compound & case & functional & mean bond length at N sites [Å] \\
\hline
wurtzite-type GaN with magnesium substituted on 8.33% and zirconium on 8.33% of the cation sites & (0001) thin film under -2% biaxial strain, one quasirandom Ga₄₀Mg₄Zr₄N₄₈ supercell & r²SCAN+rVV10 & 1.947 \\